* Zn2SnO4 (P4122) containing 7.7×10²⁰ cm⁻³ substitutional Sb on Zn sites (3.12% site fraction), neutral periodic dopants (4 O neighbours), undoped r2SCAN lattice, 2 site symmetry: DFT-r2SCAN (remark: the same calculation in HSE06 missed its lab check) relative shift in the optical (conductivity) effective mass caused by the spin–orbit interaction (undoped host, rigid-band model, matched electron concentration) 0.0 %
* GaSb (F-43m) with Be on 3.12% of the Ga sites (5.5×10²⁰ cm⁻³), periodic array of neutral dopants, at the undoped r2SCAN+rVV10 lattice: DFT-r2SCAN (remark: the same calculation in HSE06 missed its lab check) spin-orbit correction to the optical mass of the rigid-band host at equal hole concentration 27 %
* thallium-doped Si3Ge (P-4m2) containing 3.8×10²⁰ cm⁻³ of substitutional Tl_Si (1.04% of that sublattice), ordered alloy, periodic neutral dopants, site beside 2 Si and 2 Ge, undoped r2SCAN lattice, site symmetry mm2: DFT-r2SCAN (remark: the same calculation in HSE06 missed its lab check; another form is close in energy, and other methods may prefer it) spin-orbit correction to the optical mass of the rigid-band host at equal hole concentration 8 %
* Zn2SnO4 (P4122) doped to 3.1×10²¹ cm⁻³ with Cl on the O sublattice (6.25% of sites), periodic array of neutral dopants, site beside 3 Zn and 1 Sn, at the undoped r2SCAN lattice: DFT-r2SCAN (remark: the same calculation in HSE06 missed its lab check) relative shift in the optical (conductivity) effective mass caused by the spin–orbit interaction (undoped host, rigid-band model, matched electron concentration) 0.0 %
* heavily As-doped γ-InSe (R3m), [As] = 3.4×10²⁰ cm⁻³ (2% of Se sites), bulk layered crystal, periodic array of neutral dopants, site beside 3 In (in its layer's lower half, along z), at the undoped r2SCAN+rVV10 lattice, site symmetry 3m: r²SCAN on r²SCAN+rVV10 geometries (remark: the same calculation in HSE06 missed its lab check; another form is close in energy, and other methods may prefer it) spin-orbit correction to the optical mass of the rigid-band host at equal hole concentration 1 %
* GaSb (F-43m) with Ge on 1.56% of the Sb sites (2.7×10²⁰ cm⁻³), periodic array of neutral dopants, at the undoped r2SCAN+rVV10 lattice: DFT-r2SCAN (remark: the same calculation in HSE06 missed its lab check) spin-orbit correction to the optical mass of the rigid-band host at equal hole concentration 24 %
* InN in the P63mc structure containing 8.9×10²⁰ silicon impurities per cubic centimeter on 2.78% of the indium lattice positions, periodically doped with neutral impurities, r2SCAN cell parameters from before doping: DFT-r2SCAN (remark: the same calculation in HSE06 missed its lab check) relative shift in the optical (conductivity) effective mass caused by the spin–orbit interaction (undoped host, rigid-band model, matched electron concentration) 0.0 %
* cadmium-doped InAlP2 (P-4m2) containing 6.8×10²⁰ cm⁻³ of substitutional Cd_Al (6.25% of that sublattice), ordered-alloy model, periodic arrangement of neutral dopant atoms, cell size and shape as in the undoped r2SCAN bulk: DFT-r2SCAN (remark: the same calculation in HSE06 missed its lab check) spin-orbit correction to the optical mass of the rigid-band host at equal hole concentration 3 %
* Zn-doped GaSb (F-43m, 6.25% of Ga sites substituted, 1.1×10²¹ cm⁻³), neutral dopants in a periodic supercell, undoped r2SCAN+rVV10 lattice parameters: DFT-r2SCAN (remark: the same calculation in HSE06 missed its lab check) spin-orbit correction to the optical mass of the rigid-band host at equal hole concentration 29 %
* GaSb (F-43m) with Si on 1.56% of the Ga sites (2.7×10²⁰ cm⁻³), periodic array of neutral dopants, at the undoped r2SCAN+rVV10 lattice: DFT-r2SCAN (remark: the same calculation in HSE06 missed its lab check) relative shift in the optical (conductivity) effective mass caused by the spin–orbit interaction (undoped host, rigid-band model, matched electron concentration) 1 %
* 2H-MoTe2 (space group P63/mmc) with I replacing 2.08% of the Te atoms (5.4×10²⁰ cm⁻³), bulk layered material, neutral dopants in a periodic supercell, r2SCAN+rVV10 lattice constants of the pristine host: r²SCAN on r²SCAN+rVV10 geometries (remark: the same calculation in HSE06 missed its lab check) relative shift in the optical (conductivity) effective mass caused by the spin–orbit interaction (undoped host, rigid-band model, matched electron concentration) 2 %
* Br-doped HfS2 (P3̅m1), 5.56% Br_S, 1.7×10²¹ cm⁻³, bulk layered material, neutral dopants in a periodic supercell, r2SCAN+rVV10 lattice constants of the pristine host: r²SCAN on r²SCAN+rVV10 geometries (remark: the same calculation in HSE06 missed its lab check) relative shift in the optical (conductivity) effective mass caused by the spin–orbit interaction (undoped host, rigid-band model, matched electron concentration) 0.0 %
* α-phase Ga2O3 (space group R-3c) with 2.08% of the O atoms replaced by H (1.3×10²¹ cm⁻³), periodically doped with neutral impurities, r2SCAN cell parameters from before doping: DFT-r2SCAN (remark: the same calculation in HSE06 missed its lab check) relative shift in the optical (conductivity) effective mass caused by the spin–orbit interaction (undoped host, rigid-band model, matched electron concentration) 0.0 %